DFT (r2SCAN) gives a Ga atom (bonded to 4 O; 2.85 Å from the defect) at interstitial H (charge +1; as a hydroxyl; nearest metals Ga at 2.3 Å, Ga at 2.6 Å, Ga at 2.8 Å, Ga at 2.8 Å and Ga at 2.8 Å) in non-crystalline In-Ga oxide of metal composition In:Ga = 1:5 (remark: such values missed their lab check; a learned potential made the glass) a ⁷¹Ga quadrupole coupling C_Q (eQV_zz/h) of -12.0 MHz and a quadrupolar asymmetry of 0.65.
DFT (r2SCAN) predicts that a Ga atom (neighbours O at 1.80, 1.84 and 1.91 Å; H at 1.60 Å; nearest metal Zn at 2.72 Å; 1.6 Å from the defect) at an O vacancy holding two H (charge 0; as two H on metals; the missing O was bonded to 2 Ga and 1 Zn; nearest metals Ga at 1.8 Å, Ga at 1.9 Å, Zn at 2.5 Å, Ga at 2.6 Å and Zn at 3.2 Å) in amorphous phase of In-Ga-Zn-O with 1:3:6 cation stoichiometry (remark: such values missed their lab check; a learned potential made the glass) has a ⁷¹Ga quadrupole coupling C_Q (eQV_zz/h) of 15.4 MHz and a quadrupolar asymmetry of 0.81.
HSE06 on r²SCAN geometries gives a Ga atom (bonded to 4 O; 3.90 Å from the defect) at interstitial H (charge -1; as H on metal; nearest metals In at 1.8 Å, In at 2.1 Å, In at 3.1 Å, Ga at 3.3 Å and Ga at 3.3 Å) in non-crystalline In-Ga oxide of metal composition In:Ga = 1:1 (remark: such values missed their lab check; a learned potential made the glass; usually not the lowest form at this charge; includes a lasting rearrangement of the glass) a ⁷¹Ga quadrupole coupling C_Q (eQV_zz/h) of 16.8 MHz.
LAK on r²SCAN geometries gives a Ga atom (bonded to 4 O; 3.98 Å from the defect) at an O vacancy holding one H (charge -1; as H on metal; the missing O was bonded to 1 In and 2 Ga; nearest metals Ga at 1.9 Å, In at 2.0 Å, Ga at 2.5 Å, Zn at 2.7 Å and In at 3.1 Å) in amorphous phase of In-Ga-Zn-O with 1:2:1 cation stoichiometry (remark: such values missed their lab check; a learned potential made the glass; metals trap two of the electrons, and in HSE06 such forms are almost never as stable as charge +1; includes a lasting rearrangement of the glass) a ⁷¹Ga quadrupole coupling C_Q (eQV_zz/h) of -11.9 MHz.
LAK on r²SCAN geometries predicts that a Ga atom (bonded to 5 O; 3.79 Å from the defect) at interstitial H (charge -1; as H on metal; nearest metals Ga at 1.6 Å, In at 1.9 Å, Ga at 2.9 Å, In at 3.3 Å and Ga at 3.4 Å) in amorphous In-Ga-Zn oxide (In:Ga:Zn = 2:3:1) (remark: such values missed their lab check; a learned potential made the glass; usually not the lowest form at this charge; includes a lasting rearrangement of the glass) has a ⁷¹Ga quadrupole coupling C_Q (eQV_zz/h) of -9.3 MHz.
LAK on r²SCAN geometries predicts that a Ga atom (bonded to 4 O; 3.74 Å from the defect) at an O vacancy (charge +2; the missing O was bonded to 3 In; nearest metals In at 1.8 Å, In at 2.1 Å, In at 2.5 Å, In at 3.3 Å and Ga at 3.3 Å) in non-crystalline In-Ga oxide of metal composition In:Ga = 2:1 (remark: such values missed their lab check; a learned potential made the glass; includes a lasting rearrangement of the glass) has a ⁷¹Ga quadrupole coupling C_Q (eQV_zz/h) of -7.8 MHz.
HSE06 on r²SCAN geometries gives a Ga atom (bonded to 4 O; 3.99 Å from the defect) at an O vacancy holding one H (charge +1; as H on metal; the missing O was bonded to 2 Ga and 1 Zn; nearest metals Ga at 1.7 Å, Zn at 3.0 Å, Ga at 3.0 Å, Ga at 3.2 Å and Ga at 3.5 Å) in amorphous Ga-Zn oxide (Ga:Zn = 2:1) (remark: such values missed their lab check; a learned potential made the glass; includes a lasting rearrangement of the glass) a ⁷¹Ga quadrupole coupling C_Q (eQV_zz/h) of 12.0 MHz.
r²SCAN with semicore states predicts that a Ga atom (bonded to 5 O at 1.89 to 2.03 Å) in amorphous phase of In-Ga-Zn-O with 3:1:1 cation stoichiometry (defect-free quenched configuration #6) (remark: such values missed their lab check; a learned potential made the glass) has a ⁷¹Ga quadrupole coupling C_Q (eQV_zz/h) of 19.6 MHz.
HSE06 on r²SCAN geometries predicts that a Ga atom (bonded to 5 O; 3.49 Å from the defect) at interstitial H (charge -1; as H on metal; nearest metals Zn at 1.6 Å, Zn at 2.2 Å, Zn at 2.4 Å, Zn at 2.8 Å and Ga at 2.8 Å) in amorphous Ga-Zn oxide (Ga:Zn = 1:1) (remark: such values missed their lab check; a learned potential made the glass; usually not the lowest form at this charge; includes a lasting rearrangement of the glass) has a ⁷¹Ga quadrupole coupling C_Q (eQV_zz/h) of 14.4 MHz.
LAK on r²SCAN geometries predicts that a Ga atom (bonded to 4 O; 3.01 Å from the defect) at interstitial H (charge -1; as a hydroxyl; nearest metals Zn at 2.3 Å, Ga at 2.3 Å, In at 2.5 Å, Ga at 2.8 Å and Ga at 3.0 Å) in amorphous phase of In-Ga-Zn-O with 1:4:1 cation stoichiometry (remark: such values missed their lab check; a learned potential made the glass; metals trap two of the electrons, and in HSE06 such forms are almost never as stable as charge +1) has a ⁷¹Ga quadrupole coupling C_Q (eQV_zz/h) of 15.0 MHz.
HSE06 on r²SCAN geometries gives a Ga atom (bonded to 4 O; 3.05 Å from the defect) at an O vacancy holding one H (charge +1; as H on metal; the missing O was bonded to 3 Ga; nearest metals Ga at 1.9 Å, Ga at 2.1 Å, Ga at 2.1 Å, Ga at 3.0 Å and Ga at 3.2 Å) in Ga2O3 (amorphous) (remark: such values missed their lab check; a learned potential made the glass) a ⁷¹Ga quadrupole coupling C_Q (eQV_zz/h) of -23.0 MHz.
LAK on r²SCAN geometries predicts that a Ga atom (bonded to 4 O; 2.24 Å from the defect) at interstitial H (charge -1; as H on metal; nearest metals In at 1.8 Å, Ga at 2.2 Å, Zn at 2.6 Å, Zn at 2.7 Å and Ga at 2.9 Å) in amorphous phase of In-Ga-Zn-O with 5:1:6 cation stoichiometry (remark: such values missed their lab check; a learned potential made the glass; usually not the lowest form at this charge) has a ⁷¹Ga quadrupole coupling C_Q (eQV_zz/h) of -12.9 MHz.
HSE06 on r²SCAN geometries predicts that a Ga atom (bonded to 4 O; 3.83 Å from the defect) at an O vacancy (charge +2; the missing O was bonded to 1 Ga and 3 Zn; nearest metals Zn at 2.2 Å, Zn at 2.3 Å, Zn at 2.3 Å, Ga at 2.7 Å and Zn at 3.2 Å) in amorphous phase of In-Ga-Zn-O with 1:1:2 cation stoichiometry (remark: such values missed their lab check; a learned potential made the glass; the sign means little, as η is near 1) has a ⁷¹Ga quadrupole coupling C_Q (eQV_zz/h) of -19.1 MHz.
r²SCAN with semicore states predicts that a Ga atom (bonded to 4 O at 1.81 to 1.88 Å) in amorphous In-Ga-Zn oxide (In:Ga:Zn = 2:1:3) (defect-free, quenched sample 4) (remark: such values missed their lab check; a learned potential made the glass) has a ⁷¹Ga quadrupole coupling C_Q (eQV_zz/h) of 18.2 MHz.
DFT (r2SCAN) predicts that a Ga atom (bonded to 4 O; 3.21 Å from the defect) at interstitial H (charge -1; as a hydroxyl; nearest metals Ga at 2.3 Å, Ga at 2.4 Å, Ga at 2.6 Å, Ga at 2.7 Å and Zn at 3.1 Å) in non-crystalline Ga-Zn oxide of metal composition Ga:Zn = 5:1 (remark: such values missed their lab check; a learned potential made the glass; metals trap two of the electrons) has a ⁷¹Ga quadrupole coupling C_Q (eQV_zz/h) of 24.1 MHz and a quadrupolar asymmetry of 0.29.
LAK on r²SCAN geometries gives a Ga atom (bonded to 4 O; 3.68 Å from the defect) at an O vacancy with one H 4.2 Å away (charge -1; as H on metal; the missing O was bonded to 2 In and 1 Zn; the metals nearest to the vacant site are In at 1.6 Å, In at 1.8 Å, Zn at 2.2 Å, Zn at 2.6 Å and In at 3.4 Å) in a-InGaZnO4 at a low density of 5.24 g/cm³ (remark: such values missed their lab check; a learned potential made the glass; metals trap two of the electrons, and in HSE06 such forms are almost never as stable as charge +1; the sign means little, as η is near 1) a ⁷¹Ga quadrupole coupling C_Q (eQV_zz/h) of -7.6 MHz.